TiO2(110) [P4_2/mnm] deposited on orthorhombic BaSiO3(001), lattice match 2 was studied in r2SCAN+rVV10, where its W_sep equals 0.680 J m⁻², its closest atomic contact across the interface equals 1.82 angstrom and its interface dipole barrier equals 1.47 eV.
Within r2SCAN+rVV10, Fm-3m KH(110) on F-43m GaN(110) is found to have a W_sep of 1.31 J m⁻², a closest atomic contact across the interface of 1.65 angstrom and an interface dipole barrier of -3.44 eV.
tetragonal CaMoO4(101) deposited on scheelite CaWO4(101), lattice match 2 was studied in r2SCAN+rVV10, where its W_sep equals 1.73 J m⁻², its closest atomic contact across the interface equals 2.43 angstrom and its interface dipole barrier equals -0.143 eV.
hexagonal BN(0001) deposited on monoclinic Ta2O5(110) was studied in r2SCAN+rVV10, where its W_sep equals 0.392 J m⁻², its closest atomic contact across the interface equals 2.44 angstrom and its interface dipole barrier equals -1.02 eV.
Within r2SCAN+rVV10, cubic SrCl2(110) deposited on orthorhombic ScAlO3(100) is found to have a W_sep of 1.19 J m⁻², a closest atomic contact across the interface of 2.46 angstrom and an interface dipole barrier of -0.515 eV.
the δ-MoN-type MoN(10−10)/Ru(0001) interface was studied in r2SCAN+rVV10, where its W_sep equals 3.66 J m⁻², its work of adhesion (limited to the metal's work of cohesion) equals 3.66 J m⁻², its equilibrium wetting angle θ_eq equals 82.6 ° and its interfacial distance equals 1.68 angstrom.
Within r2SCAN+rVV10, tetragonal Si3Ge(112) [diamond structure (110)] deposited on tetragonal InGaP2(112) [zincblende (110)] is found to have a W_sep of 2.43 J m⁻², a closest atomic contact across the interface of 2.28 angstrom and an interface dipole barrier of 0.210 eV.
fluorite CaF2(110) deposited on rhombohedral Y6WO12(10-11), lattice match 2 was studied in r2SCAN+rVV10, where its W_sep equals 1.54 J m⁻², its closest atomic contact across the interface equals 2.19 angstrom and its interface dipole barrier equals 0.0167 eV.